Computed values

## NaLuRuH6 (#216), shear strain of +4.5% between the [110] and [001] directions
PBEsol+DMFT results
largest lasting moment of a d shell in the paramagnet: 0.050 μB
largest instantaneous moment of a d shell: 1.280 μB

## Fe6InSi (#123)
PBEsol+DMFT results
largest lasting moment of a d shell in the paramagnet: 2.420 μB
largest instantaneous moment of a d shell: 2.659 μB

## LaTiNi2 (Amm2)
PBEsol+DMFT results
largest lasting moment of a d shell in the paramagnet: 0.271 μB
largest instantaneous moment of a d shell: 1.651 μB
mass enhancement of the quasiparticles: 1.238

## Au3VSe4 (P-43m), -0.75% biaxial strain in the (110) plane
PBEsol+DMFT results
largest lasting moment of a d shell in the paramagnet: 0.093 μB
largest instantaneous moment of a d shell: 1.795 μB

## WFe5 (P-62m)
PBEsol+DMFT results
largest lasting moment of a d shell in the paramagnet: 0.410 μB
largest instantaneous moment of a d shell: 1.839 μB
mass enhancement of the quasiparticles: 1.512

## ScCo3Al2 (#123)
PBEsol+DMFT results
largest lasting moment of a d shell in the paramagnet: 0.192 μB
largest instantaneous moment of a d shell: 1.365 μB
mass enhancement of the quasiparticles: 1.408

## Mg2TiGa (#123)
PBEsol+DMFT results
largest lasting moment of a d shell in the paramagnet: 0.490 μB
largest instantaneous moment of a d shell: 1.809 μB
mass enhancement of the quasiparticles: 1.470

## MoZn3 (#25)
PBEsol+DMFT results
largest lasting moment of a d shell in the paramagnet: 0.147 μB
largest instantaneous moment of a d shell: 1.756 μB
mass enhancement of the quasiparticles: 1.127

## hexagonal close-packed Rh
PBEsol+DMFT results
largest lasting moment of a d shell in the paramagnet: 0.169 μB
largest instantaneous moment of a d shell: 1.334 μB
mass enhancement of the quasiparticles: 1.251

## TiFeCoSi (#216)
PBEsol+DMFT results
largest lasting moment of a d shell in the paramagnet: 0.476 μB
largest instantaneous moment of a d shell: 1.677 μB
mass enhancement of the quasiparticles: 1.727

## ZrCrAu8 (P4/m)
PBEsol+DMFT results
largest lasting moment of a d shell in the paramagnet: 4.334 μB
largest instantaneous moment of a d shell: 4.420 μB

## D022 VPd3, shear strain of +1.5% between the [100] and [001] directions
PBEsol+DMFT results
largest lasting moment of a d shell in the paramagnet: 1.071 μB
largest instantaneous moment of a d shell: 2.209 μB
mass enhancement of the quasiparticles: 1.837

## TiNiSi4 (#166)
PBEsol+DMFT results
largest lasting moment of a d shell in the paramagnet: 0.124 μB
largest instantaneous moment of a d shell: 1.648 μB
mass enhancement of the quasiparticles: 1.127

## ScNiGe (#186), lattice fixed to that of ScNiSn
PBEsol+DMFT results
largest lasting moment of a d shell in the paramagnet: 0.148 μB
largest instantaneous moment of a d shell: 1.024 μB
mass enhancement of the quasiparticles: 1.302

## Ti3Al (P63/mmc)
PBEsol+DMFT results
largest lasting moment of a d shell in the paramagnet: 0.166 μB
largest instantaneous moment of a d shell: 1.672 μB
mass enhancement of the quasiparticles: 1.229

## L12 PtPd3
PBEsol+DMFT results
largest lasting moment of a d shell in the paramagnet: 0.095 μB
largest instantaneous moment of a d shell: 0.747 μB
mass enhancement of the quasiparticles: 1.125

## TiSi3C4 (#160), at 8 GPa
PBEsol+DMFT results
largest lasting moment of a d shell in the paramagnet: 0.000 μB
largest instantaneous moment of a d shell: 1.472 μB

## MgCuO2 (#67), uniaxial strain ∥ [010]: -1.5%
PBEsol+DMFT results
largest lasting moment of a d shell in the paramagnet: 0.862 μB
largest instantaneous moment of a d shell: 0.937 μB

## NiRu (#123)
PBEsol+DMFT results
largest lasting moment of a d shell in the paramagnet: 0.212 μB
largest instantaneous moment of a d shell: 1.584 μB
mass enhancement of the quasiparticles: 1.389

## MnRhCoSi (F-43m)
PBEsol+DMFT results
largest lasting moment of a d shell in the paramagnet: 3.617 μB
largest instantaneous moment of a d shell: 3.762 μB

## Sr2TiRuO6 (I4/m), at 10 GPa
PBEsol+DMFT results
largest lasting moment of a d shell in the paramagnet: 1.493 μB
largest instantaneous moment of a d shell: 1.956 μB

## Sc2RuNi (#123)
PBEsol+DMFT results
largest lasting moment of a d shell in the paramagnet: 0.030 μB
largest instantaneous moment of a d shell: 1.425 μB
mass enhancement of the quasiparticles: 1.091

## Ti5MoAl2C4 (P-3m1)
PBEsol+DMFT results
largest lasting moment of a d shell in the paramagnet: 0.068 μB
largest instantaneous moment of a d shell: 1.720 μB
mass enhancement of the quasiparticles: 1.097

## 2H delafossite CuAlO2
PBEsol+DMFT results
largest lasting moment of a d shell in the paramagnet: 0.006 μB
largest instantaneous moment of a d shell: 0.364 μB

## TaTiNbAu (P4mm)
PBEsol+DMFT results
largest lasting moment of a d shell in the paramagnet: 0.131 μB
largest instantaneous moment of a d shell: 1.722 μB
mass enhancement of the quasiparticles: 1.089

## Mo (Im-3m)
PBEsol+DMFT results
largest lasting moment of a d shell in the paramagnet: 0.004 μB
largest instantaneous moment of a d shell: 1.748 μB
mass enhancement of the quasiparticles: 1.100

## BaTiAs2 (#194), lattice fixed to that of BaHfAs2
PBEsol+DMFT results
largest lasting moment of a d shell in the paramagnet: 0.081 μB
largest instantaneous moment of a d shell: 1.483 μB
mass enhancement of the quasiparticles: 1.103

## BaRh2O6 (P-31m)
PBEsol+DMFT results
largest lasting moment of a d shell in the paramagnet: 0.185 μB
largest instantaneous moment of a d shell: 1.470 μB
mass enhancement of the quasiparticles: 1.151

## ordered W0.5Mo0.5SSe (#187)
PBEsol+DMFT results
largest lasting moment of a d shell in the paramagnet: 0.036 μB
largest instantaneous moment of a d shell: 1.747 μB

## Sc3TiZn4 (P4/mmm)
PBEsol+DMFT results
largest lasting moment of a d shell in the paramagnet: 0.454 μB
largest instantaneous moment of a d shell: 1.795 μB
mass enhancement of the quasiparticles: 1.126

## Nb3Co2Ga3 (P-62m)
PBEsol+DMFT results
largest lasting moment of a d shell in the paramagnet: 0.401 μB
largest instantaneous moment of a d shell: 1.743 μB
mass enhancement of the quasiparticles: 1.436

## WRuNi2 (#139)
PBEsol+DMFT results
largest lasting moment of a d shell in the paramagnet: 0.138 μB
largest instantaneous moment of a d shell: 1.499 μB
mass enhancement of the quasiparticles: 1.293